GW (G₀W₀@PBE) gives TiSi3O8 (#10) a calculated smallest direct gap of 3.320 eV.
HSE06+D3 predicts that C6H6AlIO2 (#2) (at 1 GPa) has a volume of 11.5 Å³ per atom.
MACE-MPA-0 (machine-learned potential) gives Sc2AsSb (#74) a bulk modulus of 72 GPa.
r2SCAN meta-GGA gives PdPt3In4 (#229) (+0.75% uniaxial strain along [110]) a volume of 17.6 Å³ per atom.
HISS predicts that Mo3C (Pnma) has a volume of 12.4 Å³ per atom.
HSE06 hybrid DFT gives AlB2-type PuB2 (#191) (+1% uniaxial strain along [0001]) (remark: not the ground state) a calculated band gap of 0.00 eV.
r²SCAN+D3(BJ)-ATM predicts that Li2Ga2SiS6 (#9) has a mean electron effective mass of 0.46 electron masses.
r2SCAN meta-GGA predicts that Zr4IrZn3 (#47) (remark: doubtful: it relaxed to a cell whose proportions differ from the given one's by over 8%) has a density of states within about 0.2 eV of the Fermi level of 0.558 states/eV per atom.
r2SCAN meta-GGA gives Sr2TiPtO6 (#127) a volume of 12.2 Å³ per atom.
PBEsol+DMFT predicts that IrMo7 (#225) has a largest lasting moment of a d shell in the paramagnet of 0.122 μB, a largest instantaneous moment of a d shell of 1.776 μB and a mass enhancement of the quasiparticles of 1.114.
TPSS predicts that AlGaSb2O8 (#8) (remark: doubtful: it includes the strain energy of another functional's geometry) has a formation energy of -1.82 eV per atom.
r2SCAN meta-GGA predicts that Ga4Al3PAs6 (#160) has a hole mass (harmonic mean over directions) of 0.202 m_e.
WC gives SrCdCr2O8 (I-4m2) a calculated smallest direct gap of 2.340 eV.
PBEsol+DMFT predicts that Ta2MoGe2Si4 (C2) (at 12 GPa) has a largest lasting moment of a d shell in the paramagnet of 0.045 μB, a largest instantaneous moment of a d shell of 1.705 μB and a mass enhancement of the quasiparticles of 1.025.
HSEsol gives C12H12Te4 (#12) (at 4.5 GPa) a calculated band gap of 0.64 eV.
MACE-MPA-0 (machine-learned potential) predicts that CrTi2HfN4 (R3m) has a volume of 9.9 Å³ per atom.